## NaTaTe2 (space group P31m)
r2SCAN+rVV10 results
density: 7.35 g/cm3
formation energy ΔE$_{cp}$ relative to the most competing phases: 49 meV atom⁻¹
cohesive energy of the solid: 4.25 eV per atom

## SrCo$_7$Si$_3$ (space group P4/nmm, No. 129)
DFT (r2SCAN) results
density: 6.31 g/cm3
formation energy ΔE$_{cp}$ relative to the most competing phases: 3 meV atom⁻¹
cohesive energy of the solid: 4.74 eV per atom
density of states at the Fermi level: 0.36 per eV per atom

## TaHg$_2$Ga (space group P4/mmm, No. 123)
DFT (r2SCAN) results
density: 14.61 g/cm3
formation energy ΔE$_{cp}$ relative to the most competing phases: 449 meV atom⁻¹
cohesive energy of the solid: 2.64 eV per atom
density of states at the Fermi level: 0.36 per eV per atom

## RbLa7Al4Si4As2Te2 (space group R-3m)
r2SCAN+rVV10 results
density: 5.15 g/cm3
formation energy ΔE$_{cp}$ relative to the most competing phases: 51 meV atom⁻¹
cohesive energy of the solid: 4.91 eV per atom
density of states at the Fermi level: 0.30 per eV per atom

## AgAu$_2$TaTe$_4$ (space group P$\bar{4}$2m, No. 111)
r2SCAN+rVV10 results
density: 8.10 g/cm3
formation energy ΔE$_{cp}$ relative to the most competing phases: 15 meV atom⁻¹
cohesive energy of the solid: 3.84 eV per atom

## Ca$_2$MgCdS$_4$ (space group P2/m, No. 10)
r2SCAN+rVV10 results
density: 3.46 g/cm3
cohesive energy of the solid: 4.30 eV per atom

## In$_2$Se$_3$ (space group R$\bar{3}$c, No. 167)
r2SCAN+rVV10 results
density: 6.08 g/cm3
cohesive energy of the solid: 3.33 eV per atom
density of states at the Fermi level: 0.006 per eV per atom
experiment: In2Se3 (phase not stated): density 5.67 g/cm³ (300 K), cohesive energy 3.05 eV per atom (heats of formation)

## MgCd$_2$BeS$_4$ (space group I$\bar{4}$, No. 82)
r2SCAN+rVV10 results
density: 3.78 g/cm3
formation energy ΔE$_{cp}$ relative to the most competing phases: 41 meV atom⁻¹
cohesive energy of the solid: 3.67 eV per atom

## Mn8Sb16O33 (space group P1)
r2SCAN+U results
density: 5.29 g/cm3
formation energy ΔE$_{cp}$ relative to the most competing phases: 34 meV atom⁻¹

## Fe$_2$CoAs (space group F$\bar{4}$3m, No. 216)
DFT (r2SCAN) results
density: 8.77 g/cm3
formation energy ΔE$_{cp}$ relative to the most competing phases: 167 meV atom⁻¹
cohesive energy of the solid: 4.25 eV per atom
density of states at the Fermi level: 0.34 per eV per atom

## NiTe3 (space group C2/m)
r2SCAN+rVV10 results
density: 7.54 g/cm3
formation energy ΔE$_{cp}$ relative to the most competing phases: 107 meV atom⁻¹
cohesive energy of the solid: 3.18 eV per atom
density of states at the Fermi level: 0.54 per eV per atom

## La$_2$NiTiO$_6$ (space group P2$_1$/c, No. 14)
DFT (r2SCAN) results
density: 6.59 g/cm3
formation energy ΔE$_{cp}$ relative to the most competing phases: -30 meV atom⁻¹
cohesive energy of the solid: 6.63 eV per atom

## GaAl$_2$As$_3$ (space group Cc, No. 9)
DFT (r2SCAN) results
density: 4.22 g/cm3
formation energy ΔE$_{cp}$ relative to the most competing phases: 3 meV atom⁻¹
cohesive energy of the solid: 3.67 eV per atom

## Tl$_2$MoO$_6$ (space group Aea2, No. 41)
DFT (r2SCAN) results
density: 8.26 g/cm3
formation energy ΔE$_{cp}$ relative to the most competing phases: 40 meV atom⁻¹
cohesive energy of the solid: 4.31 eV per atom

## hexagonal YSi$_2$
DFT (LDA) results
density: 4.43 g/cm3
formation energy ΔE$_{cp}$ relative to the most competing phases: 82 meV atom⁻¹
density of states at the Fermi level: 0.66 per eV per atom
experiment: density 4.265 g/cm³ (hexagonal, X-ray)

## CoFe3N4 (space group P-43m)
DFT (r2SCAN) results
density: 5.52 g/cm3
formation energy ΔE$_{cp}$ relative to the most competing phases: 80 meV atom⁻¹
cohesive energy of the solid: 4.79 eV per atom
density of states at the Fermi level: 0.23 per eV per atom